Calculated properties

r2SCAN+rVV10 on rescaled rev-vdW-DF2 geometries predicts that outward diffusion of F at the Si-terminated PtSi(011) surface (axes b < a < c, the most weakly bound atom of an adsorbed layer of 10.1 F atoms/nm² (8 per cell), with the others left on the surface, from its most stable site up to 2.37 Å deep to that on the surface) (remark: not checked against measurements; the layer reconstructs the surface, and other reconstructions may be lower; metastable, as a structure with a displaced host atom lies lower; a lower minimum on the inner side makes the barrier from there higher; the saddle leads to a state with a displaced host atom; the saddle leads to a state with another adatom moved; not the effective barrier, as the route passes a lower minimum that would trap the atom) has an energy of the saddle point relative to the starting site, without zero-point energy of 0.23 eV.

RPBE on rescaled rev-vdW-DF2 geometries gives inward transport of atomic nitrogen at the silicon-terminated (112) facet of WSi2 in its tetragonal form (1.2 N atoms/nm², from the lowest-energy site within 2.15 Å below the surface to the lowest-energy site at a depth of 2.15–4.3 Å) (remark: not checked against measurements; not the effective barrier, as the route passes a lower minimum that would trap the atom) an energy of the saddle point relative to the starting site, without zero-point energy of 1.17 eV.